First-principles data

We ran PBEsol on r²SCAN geometries on vacancy-mediated Y diffusion in hafnium nitride (Fm3̄m, cubic) (Hf sublattice, paired with V_Hf, rich limits at the elemental references or the onset of spontaneous vacancy formation, other compounds not considered) (remark: the same calculation in r2SCAN missed its lab check; diffusion in real samples may be far faster) and found that its activation energy for diffusion including vacancy formation in the hafnium-rich limit is 6.70 eV and its activation energy for diffusion including vacancy formation in the nitrogen-rich limit is 4.80 eV. We ran r2SCAN meta-GGA on an O atom (bonded to 1 In and 2 Ga; 3.67 Å from the defect) at an O vacancy (charge 0; the missing O was bonded to 2 In and 2 Ga; nearest metals In at 1.9 Å, Ga at 1.9 Å, Ga at 2.4 Å, In at 2.4 Å and In at 3.6 Å) in amorphous oxide with a metal composition of In:Ga:Zn = 2:3:1 (remark: such values missed their lab check; a learned potential made the glass) and found that its ¹⁷O NMR quadrupolar coupling parameter C_Q is 5.59 MHz and its electric field gradient asymmetry parameter is 0.36. We ran detailed balance with unit sticking on rev-vdW-DF2 on CH₂CHNH₂ on the Al-terminated (100) surface of NiAl (remark: this method missed its lab check on binding energies) and found that its log10(k_des/s⁻¹) at 200 °C is -8.4, its log10(k_des/s⁻¹) at 300 °C is -3.7 and its log10(k_des/s⁻¹) at 400 °C is -0.4. When an In atom (bonded to 6 O at 2.05 to 2.36 Å) in In₂O₃ in the amorphous phase (pristine structure from quench run 6) is calculated with LAK on r²SCAN geometries (remark: such values missed their lab check, which had only other elements; a learned potential made the glass), the ¹¹⁵In C_Q is 209 MHz. When W_4 on clean IrO₂(110) (most stable structure located, not reacted with the substrate) is calculated with DFT (PBEsol) (remark: the same calculation in r2SCAN+rVV10 missed its lab check; may include a change of the surface itself; a larger cell may hold a lower, longer shape; rests on an intact structure that is metastable against reacting with the surface; the thin slab distorts), the formation energy per atom with respect to bulk metal is 1.36 eV, the average binding energy per atom of the supported cluster, free-atom reference (positive = bound) is 7.79 eV and the energy to split into supported clusters of 2 and 2 atoms is -0.43 eV. We ran r²SCAN+rVV10 on the band of the Si-N stretch of NH2 bonded to Si (mixed with the motion of the slab's own bonds; 4 modes per cell) at the reacting site after the step Mo(CO)6 → Mo(CO)5* + CO on β-Si₃N₄(0001) with surface densities of 6.0 nm⁻² for NH₂ and 6.0 nm⁻² for NH (1.5 nm² per periodic cell) (remark: not checked against measurements; the product may have lower forms) and found that its surface-normal component of the infrared intensity per cell is 70 km/mol. We ran RPBE//rev-vdW-DF2 on SiHCl₃ on CoSi₂(111) with Si termination and an Co precoverage of 5.4 per nm² (slab cell with a surface area of 1.12 nm²) (remark: the same calculation in rev-vdW-DF2 missed its lab check on clean surfaces; it may split as it lands; it binds differently on the clean surface) and found that its adsorption energy difference from the bare surface (positive if weaker) is -0.05 eV. We ran harmonic transition-state theory on r²SCAN+rVV10//rev-vdW-DF2 on the reaction Ru(CH2CHCH2)2(cod)* → Ru(CH2CHCH2)(cod)* + CH2CHCH2* on Ru(0001) precovered with 7.5 CO per nm² (1.59 nm² cell, cod: 1,5-cyclooctadiene) (remark: the same calculation in rev-vdW-DF2 missed its lab check on clean surfaces' barriers; the barrier may be too high, as the path starts above the reactants' lowest state; the saddle has no imaginary mode on a rigid slab; a lower path may have been missed; any barrier to entering the layer is left out; the saddle is mainly another motion than the bond's breaking; may be too fast, as any rise to the separated fragments isn't counted) and found that its log₁₀ of the reaction probability per gas-surface collision at 300 °C, without blocking by the layer is 0.0.